{"compound": "Al5PdY3", "space_group": "P31m", "system": "neutral palladium-on-yttrium antisite defect, periodic cell with 27 atoms", "method": "PBEsol", "D(E) averaged from about 0.4 eV below to about 0.4 eV above E_F [states/eV per atom]": 0.465}
{"compound": "NaLiPo", "space_group": "P4/nmm", "system": "Sb substituting for Po, 1 in 8", "method": "PBEsol", "ΔE_sub [eV]": 1.59}
{"compound": "SnSi5C3Ge3", "space_group": "Pmm2", "system": "neutral Sn-on-Si antisite (site 4 of 5), 48-atom cell", "method": "r²SCAN", "avg. 1NN radial relaxation around the defect (+ outward, − inward) [Å]": 0.233, "maximum atomic displacement in the host lattice [Å]": 0.233}
{"compound": "MgScZr2", "space_group": "P4mm", "system": "(110) surface, 6.7 Å film", "method": "r²SCAN", "γ_surf [J/m2]": 1.39}
{"compound": "Ni2CaSiAs", "space_group": "I4mm", "method": "r²SCAN", "atomic volume [Å³/atom]": 15.6}
{"compound": "Ga4Cu2S6IBr", "space_group": "P1", "method": "r²SCAN", "ΔH_mix relative to CuGa2S3Br (Cm) and CuGa2S3I (Cm) [meV/atom]": -0.572}
{"compound": "Hg2Cd2MgTe5", "space_group": "R3m", "system": "(11-20) surface plane, 4.6 Å thick film", "method": "PBEsol", "electron affinity [eV]": 3.50}
{"compound": "NiZr4Ge", "space_group": "I422", "method": "PET-OMat-S (machine-learned potential)", "C44 [GPa]": 46.87, "VRH Poisson's ratio": 0.355, "speed of sound (longitudinal, polycrystalline) [km/s]": 4.615, "polycrystalline transverse sound velocity [km/s]": 2.189, "Debye temperature from elastic constants [K]": 273.3}
{"compound": "Au5Pd4", "space_group": "I4/mmm", "system": "(100) surface plane, 17.0 Å thick film", "method": "r²SCAN", "γ_surf [J/m2]": 1.55}
{"compound": "HgRb2GeSe4", "space_group": "I-4", "method": "PET-OMat-S (machine-learned potential)", "atomic volume [Å³/atom]": 34.2}
{"compound": "Sc3Y4", "space_group": "I4/mmm", "system": "(101) surface plane, 13.6 Å thick film", "method": "HSE06", "work function [eV]": 3.15}
{"compound": "SnSi7C8", "space_group": "C2", "method": "AM05", "computed largest gap near E_F [eV]": 1.365, "computed E_gap (HOMO-LUMO) [eV]": 1.365}